Calculated properties

Crystal, Space group, System, Functional, Remark, Result
"fcc Ir(211) with a flat, clean surface", -, primitive surface cell, r2SCAN, -, relaxation of the top interlayer spacing (negative if it contracts) -9.1 %
neutral Sn atom interacting with a neutral Te atom in vacuum, -, "lowest electronic state found, head-on collision, vs. center-of-mass energy", scalar-relativistic PBE0, not checked against measurements, distance of closest approach (at 1 eV) 1.976 Å; distance of closest approach (at 3 eV) 1.908 Å; distance of closest approach (at 10 eV) 1.754 Å; distance of closest approach (at 30 eV) 1.534 Å; distance of closest approach (at 100 eV) 1.249 Å; distance of closest approach (at 300 eV) 1.000 Å
TiCl2 + O⁺ + 2e⁻ channel in the electron ionization of gas-phase TiOCl2, -, -, CCSD(T)//ωB97X-D3(BJ), not checked against measurements; a large triples correction, thermochemical threshold energy at 0 K 20.35 eV
W(110) (clean surface), -, "C atom (in CH3S; bonded to 3 H and S) of reacted MeSH (split into CH3S (on W) and H (on W)), areal coverage of 0.88 per square nanometer", r2SCAN ΔSCF on r2SCAN+rVV10 geometries, not checked against measurements; other products may be lower, "core-level C 1s binding-energy shift (relative to C bonded to 3 H and S in gaseous MeSH, after adding the adsorbate-free surface's work function) -1.84 eV; initial-state part of the C 1s shift (relative to C bonded to 3 H and S in gaseous MeSH, after adding the adsorbate-free surface's work function) 1.34 eV; final-state (screening) part of the C 1s shift (relative to C bonded to 3 H and S in gaseous MeSH, after adding the adsorbate-free surface's work function) -3.18 eV"
zinc-blende BP, F-43m, "Mo_B defect, defect charge +1, spin moment 2 μB, concentration 1·10²⁰ cm⁻³, neglecting scattering by free electrons and holes", PBEsol (partly with r2SCAN force constants) + T-matrix and Boltzmann transport, "the same calculation in r2SCAN missed its lab check on dopants that give free carriers; leaves out scattering by the defect's spin or reorientation; from a small supercell, whose images affect the defect strongly", mean phonon-defect scattering rate from the force-constant change alone (1.5 THz) 0.22 ns⁻¹; mean phonon-defect scattering rate from the force-constant change alone (2 THz) 0.76 ns⁻¹; mean phonon-defect scattering rate from the force-constant change alone (3 THz) 5.0 ns⁻¹; mean phonon-defect scattering rate from the force-constant change alone (4 THz) 38 ns⁻¹; mean phonon-defect scattering rate from the force-constant change alone (6 THz) 160 ns⁻¹; mean phonon-defect scattering rate from the force-constant change alone (8 THz) 160 ns⁻¹
gas-phase reaction AlMe2(OtBu) → AlMe2(OH) + Me2C=CH2, -, -, transition-state theory on ωB97M-V//PBE0-D3(BJ), not checked against measurements, log10 of the high-pressure rate constant in s⁻¹ (200 °C) -14.7; log10 of the high-pressure rate constant in s⁻¹ (300 °C) -9.7; log10 of the high-pressure rate constant in s⁻¹ (400 °C) -6.2
ceria (CeO2), Fm-3m, interstitial F, DD-RSH-CAM, a lower state may be missing; the guest may have taken a host atom's site; this method missed its lab check, highest stable charge 3 e
reaction Si(CH3)3(OC(CF3)(CHC(CF3)(O)))* → hfac* + Si(CH3)3* on Ru(0001), -, hfac: hexafluoroacetylacetonate, r2SCAN+rVV10//rev-vdW-DF2, not checked against measurements, reaction energy (each species adsorbed separately) -0.06 eV
InGaZnO4, P2/m, "Sn_In–Zn_Ga complex, Ga and Zn ordered in rows, charge +1, spin 1/2, on the In site with 6 O at a mean 2.19 Å, about Cs symmetry, nucleus: Zn with 5 O at 1.96 to 2.19 Å, 2.07 Å from the atom with the most spin, mean of 2 alike", r2SCAN on HSE06 geometries, the isotropic part lacks core polarization, isotropic ⁶⁷Zn hyperfine coupling a -14.0 MHz; axial ⁶⁷Zn hyperfine coupling b (A∥ = a + 2b) -1.37 MHz
wurtzite AlN, P63mc, "V_N defect, net magnetization 0 μB (q = -1), 1 μB (q = -2)", HISS, the spin is unsure; a lower electronic state was found; such values missed their lab check, vertical photoionization energy (electron release from charge -2) 1.74 eV; vertical emission energy if radiative (hole capture at charge -2) 4.88 eV
gaseous ZrCl3(OSiMe3), -, name: trichloro(trimethylsiloxo)zirconium, ωB97X-D3(BJ), -, zero-point energy 3.257 eV
the reaction MoOBr2* → MoBr2* + O* on Mo(110), -, -, rev-vdW-DF2, "this method missed its lab check; the saddle has no imaginary mode on a rigid slab; the barrier may be too low, as DFT didn't follow the whole path", activation barrier from the adsorbed reactant 0.00 eV
the reaction Mo(NH3)F6* → MoF6* + NH3* on Mo/N-terminated β-Mo2N(001), -, -, harmonic transition-state theory on rev-vdW-DF2, this method missed its lab check on barriers, log10 of the forward rate constant in s⁻¹ (200 °C) 4.4; log10 of the forward rate constant in s⁻¹ (300 °C) 6.2; log10 of the forward rate constant in s⁻¹ (400 °C) 7.4
single Sn atom on suspended single-layer InSe with one V_Se in the top face, -, "landing site when arriving from above, periodic 63-atom sheet", HSE06+rVV10 on r2SCAN+rVV10 geometries, -, highest filled level relative to the vacuum (on the atom's side) -5.92 eV; lowest empty level relative to the vacuum (on the atom's side) -4.81 eV
α-cristobalite SiO2(101) with a single-silanol density of 4.9 nm⁻², -, "reaction O-AlMe2* + NH2 → O-AlMe(CH2)* + NH3 (hydrogen abstraction by a radical; following O-H* + AlMe3 → O-AlMe2* + CH4; the grafted Al is bonded to one O and one OH of the surface), 1.63 nm² surface cell", r2SCAN+rVV10, -, "highest occupied level of the slab (before the step, relative to vacuum) -6.67 eV; lowest unoccupied level of the slab (before the step, relative to vacuum) -1.56 eV; change in the cell's outward dipole (at the transition state, from the surface before the step) 0.29 e Å"
monoclinic (P21/c) ZrO2 with Ti on 37.5% of the cation sites, -, "stress-free, one quasi-random Zr20Ti12O64 cell", LDA, not checked against measurements, mean optical permittivity 6.08